* Mn2LiNaS4 [Pm, No. 6], biaxially strained by -1.5% in the (001) plane: PBE maximum first-shell Li–neighbour separation r_max 2.336 Å, lattice strain perpendicular to the (001) planes 1.553 %
* LiMnO2 [P2/c], at 2 GPa: PBE maximum first-shell Li–neighbour separation r_max 2.314 Å, ΔV/V -2.120 %
* LiC [Immm, No. 71], biaxially strained by -0.75% in the (100) plane: PBE maximum first-shell Li–neighbour separation r_max 2.545 Å, lattice strain perpendicular to the (100) planes 0.240 %
* Li4MgGeO4 [C2/m], at 2.5 GPa: PBEsol maximum first-shell Li–neighbour separation r_max 2.167 Å, ΔV/V -2.757 %
* LiRbF2 [C2/c, No. 15], under uniaxial strain of +1.6% in the [100] direction: PBEsol maximum first-shell Li–neighbour separation r_max 1.879 Å, strain averaged over the two transverse directions -0.414 %
* AgLiSe [P21, No. 4], biaxially strained by +1% in the (001) plane: PBEsol maximum first-shell Li–neighbour separation r_max 3.428 Å, lattice strain perpendicular to the (001) planes -0.999 %
* LiAlNb2O6 [Pmm2], at 8 GPa: r²SCAN maximum first-shell Li–neighbour separation r_max 2.204 Å, ΔV/V -6.258 %
* PdLi2P2O7 [Imma, No. 74], under uniaxial strain of +2.25% in the [100] direction: PBE maximum first-shell Li–neighbour separation r_max 2.047 Å, strain averaged over the two transverse directions -0.779 %
* MgLi4 [C2/m, No. 12], biaxially strained by +3% in the (001) plane: PBEsol maximum first-shell Li–neighbour separation r_max 3.825 Å, lattice strain perpendicular to the (001) planes -1.209 %
* Nb2LiO5 [Cmmm, No. 65]: r²SCAN maximum first-shell Li–neighbour separation r_max 2.813 Å
* AgLiCSe3 [Cc, No. 9], pressurized to 1.5 GPa: PBEsol maximum first-shell Li–neighbour separation r_max 3.033 Å, ΔV/V -4.261 %
* SnLi3C2 [Imm2, No. 44]: PBE maximum first-shell Li–neighbour separation r_max 2.295 Å
* Li3AlAs2Mo2O14 [P-1], -2.4% uniaxial strain along [001]: PBE maximum first-shell Li–neighbour separation r_max 2.255 Å, strain averaged over the two transverse directions 0.523 %
* LiAgFeTe2 [C2/m], at 3 GPa: PBEsol (remark: not the ground state) maximum first-shell Li–neighbour separation r_max 2.645 Å, ΔV/V -6.781 %